Simulation summary

Tl4GaAlSb6 (space group Pm) by DFT-r2SCAN => mean distance d_avg of the 4 nearest atoms from the Tl site 2.875 angstrom
ordered TlGaS₁.₅Se₀.₅ (space group Pm, no. 6) by DFT-PBE => mean distance d_avg of the 4 nearest atoms from the Tl site 2.695 angstrom
TlGa₂AlP₄ (space group Pm, no. 6) by DFT-PBE => mean distance d_avg of the 4 nearest atoms from the Tl site 2.579 angstrom